Within r²SCAN, interstitial H near the interface of SiO2 on the polar faces of 4H-SiC (0.3 Å into the amorphous SiO2 from interface 2, the C face, (000-1), of 4H-SiC against SiO2, bonded to 1 C + 1 Si at charge +1, bonded to 1 Si at charge -1) (remark: one site in one model; not converged with the cell's size; its depth differs with its charge; the same calculation in HSE06 missed its lab check) is found to have an effective U for charge state 0 of 0.54 eV.
interstitial molecular O2 in amorphous InGaZnO4 (at the edge of a void, where it stays an S = 1 O2 molecule at net charge 0, neither O attached to a metal atom) was studied in HSE06 (remark: a learned potential made the glass; not checked against measurements, and a related check on crystals missed; one site in one model; includes a lasting rearrangement of the glass), where its effective electron correlation energy (U) equals -0.02 eV.
Within HISS, the N_O defect in a-In-Ga-O (In/Ga = 3/1) (O site originally coordinated by Ga (1.91 Å) and three In (2.20, 2.21 and 2.33 Å)) (remark: a learned potential made the glass; not checked against measurements, and a related check on crystals missed; a single hole may be bound too weakly; one site in one model) is found to have an effective electron correlation energy (U) of -1.49 eV.
an N vacancy near the interface of Si2N2O on Si(001) (0.4 Å into the Si from interface 2, at a site bonded to 3 Si) was studied in HISS (remark: one site in one model; the carrier is trapped on other atoms nearby; the same calculation in HSE06 missed its lab check), where its effective U for charge state +2 equals 0.53 eV and its effective U for charge state +1 equals 1.81 eV.
Within HISS, a hole-induced peroxide defect (self-trapped holes, net charge +2) in amorphous In-Ga-Zn oxide of atomic ratio In:Ga:Zn = 3:2:1 (on atoms within a few Å of an O site at the top of the valence band, originally bonded to Zn at 1.90 Å, Ga at 1.90 Å, Zn at 1.97 Å, In at 2.18 Å) (remark: a learned potential made the glass; not checked against measurements, and a related check on crystals missed; a single hole may be bound too weakly; one site in one model; includes a lasting rearrangement of the glass) is found to have an effective electron correlation energy (U) of -0.26 eV.
Within HSE06 (relaxed in HSE06), a hole-induced peroxide defect (self-trapped holes, net charge +2) in amorphous In-Ga-Zn oxide of atomic ratio In:Ga:Zn = 10:1:1 (average taken over sites lying at the VB edge E_V) (remark: a learned potential made the glass; not checked against measurements, and a related check on crystals missed) is found to have an effective electron correlation energy (U) of -0.76 eV.
an N vacancy near the interface of Al0.25Ga0.75N strained in-plane to the GaN(0001) lattice (3.6 Å inside GaN from its N-polar (000-1) interface with Al0.25Ga0.75N (interface 2), bonded to 4 Ga) was studied in TASK (remark: one site in one model; the same calculation in HSE06 missed its lab check), where its effective U for charge state +2 equals -0.19 eV, its effective U for charge state +1 equals 2.78 eV and its effective U for charge state 0 equals 0.05 eV.
Within r²SCAN, O_i near the a-SiO2/a-InGaZnO4 interface (0.4 Å into the amorphous InGaZnO4 from interface 2, bonded to 1 O + 1 Si at charge +1, bonded to 1 Si + 1 Zn at charge -2) (remark: one site in one model; the defect moves or rebonds away from this site; not converged with the cell's size; the same calculation in HSE06 missed its lab check) is found to have an effective U for charge state -1 of -0.19 eV.
an O vacancy near the interface of orthorhombic Hf0.5Zr0.5O2(100) on amorphous SiO2 (in orthorhombic Hf0.5Zr0.5O2, 1.8 Å from interface 2, at a mixed 1Hf/2Zr coordinated site) was studied in HSE06 (remark: one site in one model; not converged with the cell's size; this method missed its lab check), where its effective U for charge state +1 equals 0.24 eV.
an interstitial O2 molecule in amorphous In-Ga oxide (In:Ga = 2:1) (at a site beside a void where it rests at charge 0 as a triplet O2 molecule, with O bonded to In at 2.46 Å, and O bonded to no metal) was studied in HSE06 (remark: a learned potential made the glass; not checked against measurements, and a related check on crystals missed; one site in one model), where its effective electron correlation energy (U) equals 0.60 eV.
H_i near the a-ZrO2/a-Al2O3 interface (0.6 Å inside a-Al2O3 from interface 1, coordinated by 1 O (q = +1) or by 1 Al and 1 Zr (q = -1)) was studied in HSE06 (remark: one site in one model; the H stays a proton, with its electrons on the stack's own atoms; this method missed its lab check), where its effective U for charge state 0 equals -1.69 eV.
molecular O2 at an interstitial site in a-In-Ga-O (In:Ga atomic ratio 1:1) (at the edge of a void, where it stays an S = 1 O2 molecule at net charge 0, neither O attached to a metal atom) was studied in HSE06 (remark: a learned potential made the glass; not checked against measurements, and a related check on crystals missed; one site in one model), where its effective electron correlation energy (U) equals 0.04 eV.
one N atom replacing one O atom in amorphous In-Ga-Zn oxide (In:Ga:Zn atomic ratio 2:1:1) (in place of an O atom that had two Ga neighbors at 1.83 and 1.88 Å and one In neighbor at 2.12 Å) was studied in HSE06 (relaxed in HSE06) (remark: a learned potential made the glass; not checked against measurements, and a related check on crystals missed; one site in one model), where its effective electron correlation energy (U) equals -0.25 eV.
Within HISS, molecular O2 at an interstitial site in a-In-Zn-O (In:Zn atomic ratio 1:1) (at a site beside a void where it rests at charge 0 as a triplet O2 molecule, with O bonded to In at 2.60 Å, and O bonded to Zn at 2.29 Å, Zn at 2.40 Å) (remark: a learned potential made the glass; not checked against measurements, and a related check on crystals missed; one site in one model; includes a lasting rearrangement of the glass) is found to have an effective electron correlation energy (U) of 1.01 eV.
Within HISS, N on O's site in amorphous In-Ga-Zn oxide (In:Ga:Zn = 4:1:1) (at an O site originally bonded to In at 2.08 Å, In at 2.12 Å, In at 2.13 Å) (remark: a learned potential made the glass; not checked against measurements, and a related check on crystals missed; a single hole may be bound too weakly; one site in one model) is found to have an effective electron correlation energy (U) of 1.69 eV.
near-interfacial V_O in an amorphous Al2O3/In3GaZn2O8 bilayer, both layers amorphous (z = 0.6 Å into a-In3GaZn2O8 (z = 0 at interface 2), bonding neighbors: 1 Al, 1 Ga, 1 In) was studied in HISS (remark: one site in one model; not converged with the cell's size; a lower structure may be missing; the same calculation in HSE06 missed its lab check), where its effective U for charge state +1 equals -0.57 eV.